Relaxed structures from a DFT study of Co(acac)3 adsorbed on Co/Si-terminated CoSi(100) precovered with 3.8 I per nm²

They can include metastable forms and reference structures, such as a clean host or a free molecule. Learned potentials proposed many of the starting structures, and made any amorphous part.

A slab (C15Co65H21I6O6Si64), relaxed in rev-vdW-DF2 with the first 64 atoms held:
177
Lattice="12.4992 0 0 0 12.4992 0 0 0 30" pbc="T T F"
Co 0 2.219 6
Co 6.25 2.219 6
Co 3.125 5.344 6
Co 9.374 5.344 6
Co 0 8.469 6
Co 6.25 8.469 6
Co 3.125 11.594 6
Co 9.374 11.594 6
Si 0.983 0 6.055
Si 7.232 0 6.055
Si 4.107 3.125 6.055
Si 10.357 3.125 6.055
Si 0.983 6.25 6.055
Si 7.232 6.25 6.055
Si 4.107 9.374 6.055
Si 10.357 9.374 6.055
Si 4.687 0.58 6.874
Si 10.937 0.58 6.874
Co 2.468 1.562 6.929
Co 8.718 1.562 6.929
Si 1.562 3.704 6.874
Si 7.812 3.704 6.874
Co 5.593 4.687 6.929
Co 11.842 4.687 6.929
Si 4.687 6.829 6.874
Si 10.937 6.829 6.874
Co 2.468 7.812 6.929
Co 8.718 7.812 6.929
Si 1.562 9.954 6.874
Si 7.812 9.954 6.874
Co 5.593 10.937 6.929
Co 11.842 10.937 6.929
Co 4.687 2.468 8.21
Co 10.937 2.468 8.21
Co 1.562 5.593 8.21
Co 7.812 5.593 8.21
Co 4.687 8.718 8.21
Co 10.937 8.718 8.21
Co 1.562 11.842 8.21
Co 7.812 11.842 8.21
Si 0.58 1.562 8.264
Si 6.829 1.562 8.264
Si 3.704 4.687 8.264
Si 9.954 4.687 8.264
Si 0.58 7.812 8.264
Si 6.829 7.812 8.264
Si 3.704 10.937 8.264
Si 9.954 10.937 8.264
Co 5.344 0 9.139
Co 11.594 0 9.139
Si 3.125 0.983 9.084
Si 9.374 0.983 9.084
Co 2.219 3.125 9.139
Co 8.469 3.125 9.139
Si 0 4.107 9.084
Si 6.25 4.107 9.084
Co 5.344 6.25 9.139
Co 11.594 6.25 9.139
Si 3.125 7.232 9.084
Si 9.374 7.232 9.084
Co 2.219 9.374 9.139
Co 8.469 9.374 9.139
Si 0 10.357 9.084
Si 6.25 10.357 9.084
Co 0.012 2.225 10.422
Co 6.271 2.214 10.408
Co 3.135 5.349 10.412
Co 9.397 5.36 10.439
Co 0.005 8.464 10.429
Co 6.272 8.464 10.426
Co 3.139 11.582 10.417
Co 9.397 11.588 10.414
Si 4.115 3.119 10.466
Si 10.361 3.139 10.48
Si 0.984 6.257 10.487
Si 7.244 6.251 10.494
Si 4.114 9.36 10.479
Si 10.357 9.364 10.513
Si 0.991 12.49 10.475
Si 7.244 12.489 10.468
Si 4.7 0.55 11.301
Si 10.95 0.557 11.312
Co 2.49 1.534 11.312
Co 8.729 1.54 11.313
Si 1.582 3.694 11.303
Si 7.829 3.673 11.325
Co 5.602 4.663 11.3
Si 4.703 6.799 11.317
Co 2.469 7.809 11.336
Si 1.568 9.926 11.325
Si 7.832 9.93 11.319
Co 5.607 10.912 11.309
Co 11.846 10.927 11.34
Co 11.845 4.694 11.352
Si 10.951 6.808 11.351
Co 8.725 7.803 11.402
Co 4.726 2.472 12.561
Co 10.961 2.476 12.579
Co 1.602 5.618 12.601
Co 7.845 5.573 12.594
Co 4.724 8.708 12.592
Co 10.953 8.692 12.647
Co 1.603 11.841 12.579
Co 7.86 11.837 12.571
Si 0.588 1.521 12.765
Si 6.816 1.491 12.766
Si 3.697 4.63 12.774
Si 0.569 7.747 12.842
Si 6.835 7.743 12.837
Si 3.698 10.865 12.791
Si 9.948 4.638 12.879
Si 9.976 10.888 12.864
Co 2.21 3.012 13.438
Si 0.101 4.001 13.437
Si 3.231 0.893 13.485
Si 9.475 0.89 13.45
Co 8.475 2.951 13.506
Si 6.322 4.01 13.489
Co 5.336 6.087 13.479
Si 3.223 7.157 13.491
Co 2.207 9.244 13.546
Si 0.074 10.279 13.477
Si 6.304 10.294 13.453
Co 5.329 12.37 13.458
Co 11.616 12.392 13.519
Co 11.585 6.11 13.611
Si 9.455 7.138 13.614
Co 8.416 9.339 13.589
H 1.663 5.605 15.22
O 9.011 7.258 15.338
H 5.964 8.187 15.393
C 8.147 8.413 15.365
O 11.571 6.327 15.634
C 8.768 9.689 15.621
I 2.753 2.218 15.829
I 7.378 3.122 15.82
I 12.013 0.576 15.883
I 4.484 5.847 15.879
H 8.048 10.479 15.861
I 5.597 11.869 15.94
I 2.111 9.568 16.03
C 6.834 8.15 16.058
C 12.289 5.374 16.236
C 1.247 5.593 16.236
C 9.946 9.793 16.434
H 6.875 7.153 16.506
O 10.817 8.889 16.605
H 1.419 6.598 16.661
H 1.772 4.835 16.825
Co 10.241 7.059 16.832
H 6.667 8.885 16.857
C 11.73 4.343 16.969
H 9.555 11.862 16.994
H 12.394 3.543 17.299
O 9.619 5.344 17.358
C 9.977 10.938 17.406
C 10.406 4.343 17.451
H 9.964 2.248 17.629
H 10.988 11.098 17.795
O 8.902 7.723 17.966
O 11.576 6.992 18.149
C 9.915 3.163 18.24
H 9.33 10.618 18.245
H 8.894 3.33 18.597
H 10.585 3.011 19.102
C 9.039 7.935 19.222
C 11.439 7.381 19.358
H 7.355 9.252 19.424
H 7.019 7.561 19.811
H 0.9 8.114 19.755
C 10.235 7.812 19.936
C 7.77 8.359 19.915
H 0.706 6.378 20.041
C 0.213 7.354 20.159
H 10.234 8.069 20.993
H 7.934 8.569 20.977
H 0.035 7.556 21.221

A slab (C15Co65H21I6O6Si64), relaxed in rev-vdW-DF2 with the first 64 atoms held:
177
Lattice="12.4992 0 0 0 12.4992 0 0 0 30" pbc="T T F"
Co 0 2.219 6
Co 6.25 2.219 6
Co 3.125 5.344 6
Co 9.374 5.344 6
Co 0 8.469 6
Co 6.25 8.469 6
Co 3.125 11.594 6
Co 9.374 11.594 6
Si 0.983 0 6.055
Si 7.232 0 6.055
Si 4.107 3.125 6.055
Si 10.357 3.125 6.055
Si 0.983 6.25 6.055
Si 7.232 6.25 6.055
Si 4.107 9.374 6.055
Si 10.357 9.374 6.055
Si 4.687 0.58 6.874
Si 10.937 0.58 6.874
Co 2.468 1.562 6.929
Co 8.718 1.562 6.929
Si 1.562 3.704 6.874
Si 7.812 3.704 6.874
Co 5.593 4.687 6.929
Co 11.842 4.687 6.929
Si 4.687 6.829 6.874
Si 10.937 6.829 6.874
Co 2.468 7.812 6.929
Co 8.718 7.812 6.929
Si 1.562 9.954 6.874
Si 7.812 9.954 6.874
Co 5.593 10.937 6.929
Co 11.842 10.937 6.929
Co 4.687 2.468 8.21
Co 10.937 2.468 8.21
Co 1.562 5.593 8.21
Co 7.812 5.593 8.21
Co 4.687 8.718 8.21
Co 10.937 8.718 8.21
Co 1.562 11.842 8.21
Co 7.812 11.842 8.21
Si 0.58 1.562 8.264
Si 6.829 1.562 8.264
Si 3.704 4.687 8.264
Si 9.954 4.687 8.264
Si 0.58 7.812 8.264
Si 6.829 7.812 8.264
Si 3.704 10.937 8.264
Si 9.954 10.937 8.264
Co 5.344 0 9.139
Co 11.594 0 9.139
Si 3.125 0.983 9.084
Si 9.374 0.983 9.084
Co 2.219 3.125 9.139
Co 8.469 3.125 9.139
Si 0 4.107 9.084
Si 6.25 4.107 9.084
Co 5.344 6.25 9.139
Co 11.594 6.25 9.139
Si 3.125 7.232 9.084
Si 9.374 7.232 9.084
Co 2.219 9.374 9.139
Co 8.469 9.374 9.139
Si 0 10.357 9.084
Si 6.25 10.357 9.084
Co 0.011 2.221 10.425
Co 6.264 2.22 10.421
Co 3.144 5.347 10.416
Co 9.39 5.344 10.426
Co 0.014 8.465 10.414
Co 6.263 8.467 10.424
Co 3.138 11.596 10.42
Co 9.386 11.584 10.42
Si 4.111 3.119 10.484
Si 10.364 3.122 10.498
Si 0.99 6.244 10.486
Si 7.24 6.245 10.489
Si 4.113 9.369 10.477
Si 10.357 9.364 10.488
Si 0.988 12.496 10.481
Si 7.23 12.489 10.486
Si 4.703 0.556 11.322
Si 10.94 0.564 11.302
Co 2.482 1.537 11.332
Co 8.734 1.528 11.302
Si 1.583 3.687 11.322
Si 7.822 3.686 11.305
Co 5.608 4.673 11.325
Co 11.871 4.661 11.342
Si 4.692 6.803 11.33
Si 10.958 6.811 11.32
Co 2.475 7.801 11.319
Co 8.743 7.777 11.344
Si 1.566 9.934 11.318
Si 7.826 9.925 11.324
Co 5.606 10.906 11.331
Co 11.849 10.909 11.301
Co 4.714 2.479 12.59
Co 10.991 2.485 12.625
Co 1.62 5.623 12.598
Co 7.87 5.606 12.609
Co 4.718 8.722 12.582
Co 10.987 8.747 12.602
Co 1.597 11.853 12.583
Co 7.833 11.85 12.59
Si 0.594 1.524 12.808
Si 6.826 1.521 12.831
Si 3.709 4.638 12.808
Si 9.972 4.657 12.809
Si 0.585 7.775 12.809
Si 6.818 7.758 12.789
Si 3.703 10.884 12.789
Si 9.943 10.896 12.827
Si 9.458 0.922 13.446
Co 8.456 3.044 13.406
Co 11.577 12.42 13.412
Si 3.232 0.911 13.54
Co 2.211 3.034 13.464
Si 6.355 4.03 13.464
Si 0.132 4.062 13.54
Co 5.351 6.115 13.501
Co 11.594 6.168 13.461
Si 3.214 7.178 13.529
Si 9.505 7.176 13.544
Co 2.226 9.258 13.484
Co 8.445 9.275 13.466
Si 0.088 10.312 13.489
Si 6.344 10.279 13.544
Co 5.322 12.406 13.464
H 9.741 11.38 15.825
I 5.675 11.457 15.849
I 2.365 2.018 15.871
I 11.857 5.237 15.883
I 4.526 6.507 15.894
I 8.645 8.234 15.873
I 1.538 9.659 15.9
H 5.878 2.32 16.122
H 6.563 3.94 16.511
H 11.031 12.397 16.518
H 11.172 10.614 16.59
C 10.469 11.454 16.645
C 6.139 3.02 16.932
H 5.201 3.265 17.452
H 8.577 3.879 17.655
C 7.092 2.353 17.886
O 8.68 12.223 17.939
C 9.733 11.497 17.955
C 8.328 2.953 18.172
O 6.659 1.26 18.389
H 4.125 10.082 18.396
H 5.395 8.977 18.942
H 11.112 10.178 18.916
H 11.349 2.67 19.041
H 10.489 4.234 18.962
C 9.223 2.482 19.144
C 10.223 10.79 19.061
O 6.536 11.241 19.078
C 4.714 9.772 19.274
C 10.492 3.243 19.43
Co 7.716 0.157 19.491
O 9.068 1.424 19.847
C 5.508 10.948 19.784
H 4.027 9.384 20.036
C 9.632 10.803 20.333
H 10.629 3.34 20.516
O 8.609 11.491 20.672
C 5.084 11.638 20.927
O 6.784 0.814 20.99
H 11.09 9.398 21.112
C 10.205 9.956 21.439
H 4.19 11.28 21.433
C 5.725 0.27 21.454
H 9.44 9.249 21.791
H 10.47 10.599 22.291
H 4.967 2.007 22.45
C 5.165 0.95 22.678
H 4.243 0.473 23.029
H 5.917 0.927 23.481

A slab (C15Co65H21I6O6Si64), relaxed in rev-vdW-DF2 with the first 64 atoms held:
177
Lattice="12.4992 0 0 0 12.4992 0 0 0 30" pbc="T T F"
Co 0 2.219 6
Co 6.25 2.219 6
Co 3.125 5.344 6
Co 9.374 5.344 6
Co 0 8.469 6
Co 6.25 8.469 6
Co 3.125 11.594 6
Co 9.374 11.594 6
Si 0.983 0 6.055
Si 7.232 0 6.055
Si 4.108 3.125 6.055
Si 10.357 3.125 6.055
Si 0.983 6.25 6.055
Si 7.232 6.25 6.055
Si 4.108 9.374 6.055
Si 10.357 9.374 6.055
Si 4.687 0.58 6.874
Si 10.937 0.58 6.874
Co 2.468 1.562 6.929
Co 8.718 1.562 6.929
Si 1.562 3.704 6.874
Si 7.812 3.704 6.874
Co 5.593 4.687 6.929
Co 11.842 4.687 6.929
Si 4.687 6.829 6.874
Si 10.937 6.829 6.874
Co 2.468 7.812 6.929
Co 8.718 7.812 6.929
Si 1.562 9.954 6.874
Si 7.812 9.954 6.874
Co 5.593 10.937 6.929
Co 11.842 10.937 6.929
Co 4.687 2.468 8.21
Co 10.937 2.468 8.21
Co 1.562 5.593 8.21
Co 7.812 5.593 8.21
Co 4.687 8.718 8.21
Co 10.937 8.718 8.21
Co 1.562 11.842 8.21
Co 7.812 11.842 8.21
Si 0.58 1.562 8.264
Si 6.829 1.562 8.264
Si 3.704 4.687 8.264
Si 9.954 4.687 8.264
Si 0.58 7.812 8.264
Si 6.829 7.812 8.264
Si 3.704 10.937 8.264
Si 9.954 10.937 8.264
Co 5.344 0 9.138
Co 11.594 0 9.138
Si 3.125 0.983 9.084
Si 9.374 0.983 9.084
Co 2.219 3.125 9.138
Co 8.469 3.125 9.138
Si 0 4.108 9.084
Si 6.25 4.108 9.084
Co 5.344 6.25 9.138
Co 11.594 6.25 9.138
Si 3.125 7.232 9.084
Si 9.374 7.232 9.084
Co 2.219 9.374 9.138
Co 8.469 9.374 9.138
Si 0 10.357 9.084
Si 6.25 10.357 9.084
Co 0.011 2.221 10.425
Co 6.264 2.221 10.421
Co 3.144 5.347 10.416
Co 9.39 5.344 10.426
Co 0.014 8.465 10.414
Co 6.263 8.467 10.424
Co 3.138 11.596 10.42
Co 9.386 11.584 10.42
Si 4.111 3.119 10.484
Si 10.364 3.122 10.498
Si 0.99 6.244 10.486
Si 7.24 6.245 10.489
Si 4.113 9.369 10.477
Si 10.357 9.365 10.488
Si 0.988 12.496 10.481
Si 7.23 12.489 10.486
Si 4.703 0.556 11.322
Si 10.94 0.564 11.302
Co 2.482 1.537 11.331
Co 8.733 1.528 11.301
Si 1.583 3.687 11.322
Si 7.822 3.686 11.305
Co 5.608 4.673 11.325
Co 11.871 4.661 11.342
Si 4.692 6.803 11.33
Si 10.958 6.811 11.32
Co 2.474 7.801 11.319
Co 8.743 7.777 11.344
Si 1.565 9.934 11.318
Si 7.826 9.925 11.324
Co 5.606 10.906 11.332
Co 11.848 10.909 11.3
Co 4.714 2.48 12.59
Co 10.991 2.485 12.624
Co 1.62 5.623 12.598
Co 7.87 5.607 12.609
Co 4.718 8.723 12.582
Co 10.987 8.748 12.602
Co 1.597 11.853 12.582
Co 7.832 11.851 12.59
Si 0.594 1.524 12.806
Si 6.825 1.522 12.831
Si 3.709 4.638 12.809
Si 9.971 4.657 12.808
Si 0.584 7.776 12.808
Si 6.818 7.759 12.789
Si 3.703 10.885 12.789
Si 9.943 10.897 12.828
Si 9.458 0.922 13.445
Co 8.455 3.044 13.407
Co 11.576 12.421 13.411
Si 3.231 0.91 13.54
Co 2.21 3.035 13.465
Si 6.354 4.031 13.464
Si 0.132 4.063 13.54
Co 5.35 6.116 13.502
Co 11.593 6.168 13.461
Si 3.213 7.179 13.529
Si 9.505 7.177 13.544
Co 2.225 9.259 13.484
Co 8.445 9.275 13.467
Si 0.087 10.313 13.49
Si 6.344 10.28 13.545
Co 5.322 12.407 13.464
H 9.724 11.398 15.844
I 5.672 11.456 15.85
I 2.351 2.01 15.869
I 11.857 5.238 15.883
I 4.524 6.515 15.894
I 8.652 8.243 15.875
I 1.521 9.659 15.897
H 5.843 2.32 16.11
H 6.506 3.95 16.498
H 10.988 12.456 16.523
H 11.172 10.678 16.619
C 10.449 11.501 16.663
C 6.089 3.027 16.92
H 5.143 3.264 17.429
H 8.509 3.918 17.659
C 7.04 2.376 17.884
C 9.711 11.544 17.972
O 8.653 12.262 17.951
C 8.267 2.99 18.178
O 6.615 1.279 18.388
H 4.12 10.075 18.395
H 11.102 10.244 18.943
H 10.409 4.297 18.977
H 5.399 8.984 18.952
H 11.286 2.743 19.072
C 10.206 10.847 19.083
O 6.514 11.262 19.085
C 9.161 2.532 19.156
C 4.707 9.774 19.278
C 10.419 3.308 19.45
Co 7.679 0.191 19.498
C 5.486 10.96 19.787
O 9.015 1.472 19.859
H 4.021 9.38 20.037
C 9.61 10.86 20.353
H 10.544 3.414 20.536
O 8.579 11.537 20.686
C 5.05 11.648 20.927
O 6.732 0.842 20.992
H 11.097 9.495 21.15
H 4.157 11.281 21.429
C 5.676 0.289 21.453
C 10.188 10.021 21.464
H 9.439 9.285 21.791
H 10.412 10.663 22.328
H 4.877 2.017 22.431
C 5.103 0.968 22.671
H 4.193 0.472 23.028
H 5.856 0.973 23.472

A slab (Co64I6Si64), relaxed in rev-vdW-DF2 with the first 64 atoms held:
134
Lattice="12.4992 0 0 0 12.4992 0 0 0 30" pbc="T T F"
Co 0 2.219 6
Co 6.25 2.219 6
Co 3.125 5.344 6
Co 9.374 5.344 6
Co 0 8.469 6
Co 6.25 8.469 6
Co 3.125 11.594 6
Co 9.374 11.594 6
Si 0.983 0 6.055
Si 7.232 0 6.055
Si 4.107 3.125 6.055
Si 10.357 3.125 6.055
Si 0.983 6.25 6.055
Si 7.232 6.25 6.055
Si 4.107 9.374 6.055
Si 10.357 9.374 6.055
Si 4.687 0.58 6.874
Si 10.937 0.58 6.874
Co 2.468 1.562 6.929
Co 8.718 1.562 6.929
Si 1.562 3.704 6.874
Si 7.812 3.704 6.874
Co 5.593 4.687 6.929
Co 11.842 4.687 6.929
Si 4.687 6.829 6.874
Si 10.937 6.829 6.874
Co 2.468 7.812 6.929
Co 8.718 7.812 6.929
Si 1.562 9.954 6.874
Si 7.812 9.954 6.874
Co 5.593 10.937 6.929
Co 11.842 10.937 6.929
Co 4.687 2.468 8.21
Co 10.937 2.468 8.21
Co 1.562 5.593 8.21
Co 7.812 5.593 8.21
Co 4.687 8.718 8.21
Co 10.937 8.718 8.21
Co 1.562 11.842 8.21
Co 7.812 11.842 8.21
Si 0.58 1.562 8.264
Si 6.829 1.562 8.264
Si 3.704 4.687 8.264
Si 9.954 4.687 8.264
Si 0.58 7.812 8.264
Si 6.829 7.812 8.264
Si 3.704 10.937 8.264
Si 9.954 10.937 8.264
Co 5.344 0 9.139
Co 11.594 0 9.139
Si 3.125 0.983 9.084
Si 9.374 0.983 9.084
Co 2.219 3.125 9.139
Co 8.469 3.125 9.139
Si 0 4.107 9.084
Si 6.25 4.107 9.084
Co 5.344 6.25 9.139
Co 11.594 6.25 9.139
Si 3.125 7.232 9.084
Si 9.374 7.232 9.084
Co 2.219 9.374 9.139
Co 8.469 9.374 9.139
Si 0 10.357 9.084
Si 6.25 10.357 9.084
Co 0.015 2.217 10.414
Co 6.264 2.217 10.417
Co 3.135 5.345 10.425
Co 9.387 5.336 10.419
Co 0.012 8.472 10.424
Co 6.267 8.467 10.423
Co 3.145 11.596 10.417
Co 9.392 11.593 10.416
Si 4.112 3.117 10.483
Si 10.357 3.118 10.485
Si 0.989 6.247 10.488
Si 7.23 6.237 10.487
Si 4.115 9.366 10.483
Si 10.363 9.371 10.495
Si 0.991 12.497 10.482
Si 7.237 12.49 10.487
Si 4.702 0.557 11.322
Si 10.954 0.557 11.315
Co 2.482 1.547 11.335
Co 8.734 1.527 11.336
Si 1.571 3.692 11.326
Si 7.827 3.676 11.322
Co 5.606 4.656 11.334
Co 11.855 4.663 11.303
Si 4.707 6.805 11.329
Si 10.939 6.815 11.303
Co 2.487 7.787 11.335
Co 8.736 7.773 11.304
Si 1.584 9.937 11.32
Si 7.822 9.928 11.305
Co 5.615 10.907 11.332
Co 11.865 10.907 11.337
Co 4.719 2.487 12.589
Co 10.973 2.491 12.585
Co 1.6 5.638 12.609
Co 7.839 5.6 12.589
Co 4.725 8.739 12.588
Co 10.99 8.741 12.617
Co 7.86 11.845 12.592
Co 1.611 11.877 12.583
Si 0.575 1.528 12.79
Si 6.811 1.514 12.779
Si 3.688 4.64 12.78
Si 9.951 4.647 12.837
Si 0.592 7.794 12.808
Si 6.825 7.771 12.838
Si 3.699 10.901 12.787
Si 9.962 10.913 12.806
Co 11.57 6.185 13.411
Co 8.462 9.292 13.402
Si 3.241 0.924 13.54
Si 9.498 0.918 13.534
Co 2.184 3.043 13.488
Co 8.45 3.023 13.463
Si 6.358 4.033 13.543
Si 0.083 4.074 13.453
Co 5.327 6.144 13.471
Si 3.249 7.18 13.547
Si 9.465 7.173 13.454
Co 2.222 9.291 13.462
Si 0.141 10.315 13.54
Si 6.368 10.281 13.534
Co 5.338 12.395 13.467
Co 11.592 12.419 13.453
I 2.464 2.046 15.877
I 8.734 2.064 15.868
I 5.601 5.19 15.878
I 2.451 8.322 15.868
I 11.812 11.422 15.855
I 5.621 11.488 15.875
